DFT results

crystal	space group	system	functional	remark	result
LuLaPCl	R3m	-	SevenNet-0 (machine-learned potential)	-	Hill shear modulus 22.66 GPa; Young's modulus (Voigt–Reuss–Hill average) 60.24 GPa; elastic tensor component C11 92.23 GPa; elastic tensor component C12 43.16 GPa; elastic tensor component C13 46.64 GPa; elastic tensor component C33 73.32 GPa
Hf3VCN3	Amm2, orthorhombic	-	LAK	-	net spin moment 0.25 μ_B/atom
nitratine (sodium nitrate)	R-3c, rhombohedral	(11-20) biaxial strain, ε = +1.5%	HSE06@PBE	-	calculated energy band gap 5.10 eV
ZrGeTe	P4/nmm, tetragonal	uniaxial [001] strain of +1.2%	r2SCAN+rVV10	without LO-TO splitting	ω_max(Γ) 237 1/cm
Pu2C3-type lanthanum sesquicarbide	-	(001) biaxial strain, ε = -0.8%	GGA-PBE	-	N(E) within ~0.4 eV of EF 0.667 states/eV per atom; E_strained − E_unstrained 1.328 meV atom⁻¹; mean biaxial stress (tension positive) -1.543 GPa
zincblende gallium bismuthide	-	under an applied pressure of 1 GPa	rSCAN	-	N(E) within ~0.2 eV of EF 0.060 states/eV per atom
Zr2NiSiP	C2/m	-	GGA-PBE	-	heat of formation -1.07 eV/atom
Ca4GaSb	R-3m, rhombohedral	-	PET-MAD-S 1.6 (machine-learned potential)	-	Hill shear modulus 16.36 GPa; Young's modulus (Voigt–Reuss–Hill average) 41.89 GPa; elastic tensor component C11 50.61 GPa; elastic tensor component C12 21.29 GPa; elastic tensor component C13 22.90 GPa; elastic tensor component C33 50.91 GPa
ordered W0.5Mo0.5S2	-	nanosheet, ε_biax = -1% in plane	DFT-LDA	-	E_strained − E_unstrained 3.266 meV atom⁻¹; mean in-plane stress (σxx + σyy)/2 (negative in compression) -1.901 N/m
PtNiSi2	Pmn21, orthorhombic	-	GGA-PBEsol	-	lattice parameter along the a axis 3.497 Å; unit cell dimension b 5.341 Å; cell length c 5.759 Å; mass density 9.570 g/cc; nearest-neighbor distance averaged over all atoms 2.345 Å; shortest Si nearest-neighbour distance 2.342 Å
CoPtPd2Si4	Pm, monoclinic	-	GGA-PBEsol	-	average volume per atom 13.8 A^3/atom
BaSrHfNbO6	F-43m, cubic	-	GGA-PBEsol	-	N(E) within ~0.2 eV of EF 0.215 states/eV per atom